When Mg2YB6 (P2/m, #10) is calculated with GGA-PBEsol, the density of states within about 0.4 eV of the Fermi level is 0.203 states/eV per atom.
We ran GGA-PBE on a neutral gold-site vacancy in ScAuGe (P63mc, #186) (36-site supercell) and found that its density of states within about 0.4 eV of the Fermi level is 0.238 states/eV per atom.
When N substituting for S (next to 3 V) in ScVS2Se2 (P3m1) (1 in 8) is calculated with rev-vdW-DF2, the density of states within about 0.4 eV of the Fermi level is 0.468 states/eV per atom, the spin polarisation near the Fermi level is -2.59 %, the net spin moment of the cell is 1.64 μB and the largest spin moment on one atom is 0.446 μB.
When Si4GeC3 (Pm, #6) is calculated with GFN1-xTB (tight binding), the density of states within about 0.4 eV of the Fermi level is 0.111 states/eV per atom and the energy of mixing from SiGe and SiC in the Ama2 structure is -162.4 meV/atom.
We ran GGA-PBE on Ti4Fe3Co (Im-3m, #229) and found that its density of states within about 0.4 eV of the Fermi level is 0.593 states/eV per atom, its spin polarisation near the Fermi level is 28.84 %, its largest spin moment on one atom is 0.761 μB and its energy of mixing from TiFe and TiCo in the Pm-3m structure is 3.732 meV/atom.
We ran DFT-LDA on a neutral molybdenum-on-sulfur antisite (next to 2 Mo and 1 W) in TaWMo2S8 (Pmm2, #25) (24-site supercell) and found that its density of states within about 0.4 eV of the Fermi level is 0.303 states/eV per atom.
When Hf2SSe2Te (P3m1) is calculated with RPBE (remark: doubtful), the density of states within about 0.4 eV of the Fermi level is 0.156 states/eV per atom.
We ran GGA-PBE on a neutral niobium-on-silicon antisite (site 1 of 2) in TaNbSi2C4 (P3m1, #156) (32-site supercell) and found that its density of states within about 0.4 eV of the Fermi level is 0.359 states/eV per atom.
We ran DFT-LDA on a neutral germanium-on-tungsten antisite in WGeSi (I4mm, #107) (27-site supercell) (remark: doubtful: the average over energy may be far from the value at the Fermi level itself, and can even change the other way) and found that its density of states within about 0.4 eV of the Fermi level is 0.243 states/eV per atom.
When Co3Ir6Ag2Cu (Pm, #6) is calculated with GGA-PBE, the density of states within about 0.4 eV of the Fermi level is 1.151 states/eV per atom, the spin polarisation near the Fermi level is -0.44 % and the largest spin moment on one atom is 1.403 μB.
When a neutral F interstitial in WTiSe2Te2 (P-6m2) (24-atom cell) is calculated with DFT-LDA, the density of states within about 0.4 eV of the Fermi level is 0.486 states/eV per atom.
We ran GGA-PBEsol on TaCo3 (R-3m) and found that its density of states within about 0.4 eV of the Fermi level is 1.080 states/eV per atom.